DFT results

Compound  Theory  Remark  Result
glassy B0.6Si0.3Zr0.1Ox  r2SCAN+rVV10  a learned potential made the glass  dens. 2.254 g cm⁻³; elastic modulus 34.9 GPa; cation coordination number (mean) 3.57; mean bond length 1.555 angstrom; formation energy per atom -2.77 eV per atom
glassy Si0.69La0.12Ca0.1Li0.09Ox  r2SCAN  a learned potential made the glass  zero-frequency dielectric constant 7.07
glassy indium zinc oxide (Zn/(In+Zn) = 0.46)  r2SCAN  a learned potential made the glass  zero-frequency dielectric constant 14.6
glassy aluminum hafnium scandium oxynitride (Al0.5Hf0.39Sc0.11O0.727N0.645)  r2SCAN+rVV10  a learned potential made the glass  dens. 6.334 g cm⁻³; elastic modulus 157 GPa; cation coordination number (mean) 4.92; mean bond length 2.007 angstrom; formation energy per atom -2.51 eV per atom
glassy Zr0.5Nb0.35Ti0.15Ox  r2SCAN with HSE06's shift  a learned potential made the glass  calculated Tauc bandgap E_g 4.27 eV; refractive index (633 nm) 2.249
glassy Si0.82Al0.18Ox  r2SCAN with HSE06's shift  a learned potential made the glass  calculated Tauc bandgap E_g 7.11 eV; refractive index (633 nm) 1.476
glassy Se0.42S0.27Ge0.22Te0.09  r2SCAN with HSE06's shift  a learned potential made the glass; this method failed a lab check: Tauc gap, between like materials  calculated Tauc bandgap E_g 1.68 eV
amorphous Ge15S77Te8  r2SCAN with HSE06's shift  a learned potential made the glass  refractive index (1550 nm) 2.197
glassy Al0.49Si0.2Lu0.19Hf0.12Ox  r2SCAN with HSE06's shift  a learned potential made the glass  calculated Tauc bandgap E_g 5.97 eV; refractive index (633 nm) 1.765
glassy Se0.55Sb0.18Ge0.16Te0.11  r2SCAN+rVV10  a learned potential made the glass  dens. 4.778 g cm⁻³; elastic modulus 16.5 GPa; average coordination number Z 2.52; mean bond length 2.526 angstrom; formation energy per atom -0.163 eV per atom
glassy silicon-nitrogen (66 at.% Si and 34 at.% N, 2.338 g/cc)  r2SCAN  a learned potential made the glass  zero-frequency dielectric constant 12.5
glassy Se0.38As0.33Ge0.29  r2SCAN+rVV10  a learned potential made the glass  dens. 4.640 g cm⁻³; elastic modulus 27.1 GPa; average coordination number Z 2.90; mean bond length 2.445 angstrom; formation energy per atom -0.0555 eV per atom
amorphous Ta66Zn17Zr17 oxide  r2SCAN+rVV10  a learned potential made the glass  dens. 7.207 g cm⁻³; elastic modulus 94.7 GPa; cation coordination number (mean) 5.68; mean bond length 2.008 angstrom; formation energy per atom -2.98 eV per atom
amorphous Zn73Si27 oxide  r2SCAN with HSE06's shift  a learned potential made the glass  refractive index (633 nm) 1.791
amorphous Zn75W14In11 oxide  r2SCAN+rVV10  a learned potential made the glass  dens. 6.177 g cm⁻³; elastic modulus 83.8 GPa; cation coordination number (mean) 4.55; mean bond length 1.993 angstrom; formation energy per atom -1.75 eV per atom
amorphous Ti50Si34Al16 oxide  r2SCAN with HSE06's shift  a learned potential made the glass  calculated Tauc bandgap E_g 4.27 eV; refractive index (633 nm) 1.924
amorphous Ge29Si24Sb16Te31  r2SCAN with HSE06's shift  a learned potential made the glass  refractive index (1550 nm) 4.518
glassy Ta0.67Ge0.33Ox  r2SCAN+rVV10  a learned potential made the glass  dens. 6.380 g cm⁻³; elastic modulus 79.0 GPa; cation coordination number (mean) 5.19; mean bond length 1.903 angstrom; formation energy per atom -2.63 eV per atom
amorphous Al56Hf44 oxynitride with 13% N  r2SCAN  a learned potential made the glass  zero-frequency dielectric constant 15.5
glassy Fe–Si–B–P (67 at.% Fe, 10 at.% Si, 5 at.% B and 18 at.% P)  r2SCAN  a learned potential made the glass  dens. 6.675 g cm⁻³; average coordination number Z 11.5; mean bond length 2.514 angstrom; formation energy per atom -0.118 eV per atom
glassy Si0.62Na0.23La0.15Ox  r2SCAN+rVV10  a learned potential made the glass  dens. 3.053 g cm⁻³; elastic modulus 54.9 GPa; cation coordination number (mean) 4.70; mean bond length 2.016 angstrom; formation energy per atom -3.00 eV per atom
amorphous In54Zn38Sn8 oxide  r2SCAN with HSE06's shift  a learned potential made the glass  refractive index (633 nm) 2.143
glassy silicon aluminum yttrium oxynitride (Si0.77Al0.18Y0.05O0.828N0.705)  r2SCAN with HSE06's shift  a learned potential made the glass  calculated Tauc bandgap E_g 5.21 eV; refractive index (633 nm) 1.788
amorphous In43Zn30Sn14Zr13 oxide  r2SCAN  a learned potential made the glass  zero-frequency dielectric constant 16.5
glassy Si0.56La0.38Mg0.06Ox  r2SCAN  a learned potential made the glass  formation energy per atom -3.246 eV per atom
amorphous Sb44Te56  r2SCAN+rVV10  a learned potential made the glass  dens. 5.899 g cm⁻³; elastic modulus 21.2 GPa; average coordination number Z 2.64; mean bond length 2.898 angstrom; formation energy per atom 0.0147 eV per atom
amorphous As50Ge15Se35  r2SCAN+rVV10  a learned potential made the glass  dens. 4.523 g cm⁻³; elastic modulus 22.5 GPa; average coordination number Z 2.79; mean bond length 2.447 angstrom; formation energy per atom -0.0242 eV per atom
glassy Hf0.57Al0.23Zr0.13La0.07Ox  r2SCAN with HSE06's shift  a learned potential made the glass  calculated Tauc bandgap E_g 5.49 eV; refractive index (633 nm) 2.018
melt-quenched amorphous Co0.82B0.18  r2SCAN  a learned potential made the glass  dens. 8.416 g cm⁻³; average coordination number Z 12.2; mean bond length 2.414 angstrom; formation energy per atom 0.0540 eV per atom
glassy Te0.44Ga0.3Se0.16Ge0.1  r2SCAN with HSE06's shift  a learned potential made the glass; this method failed a lab check: Tauc gap, between like materials  calculated Tauc bandgap E_g 1.03 eV
amorphous As37Si20Se43  HSE06  a learned potential made the glass  calculated band gap (tail states excluded) 2.38 eV
amorphous Si73Al27 oxynitride with 62% N  r2SCAN  a learned potential made the glass  zero-frequency dielectric constant 7.49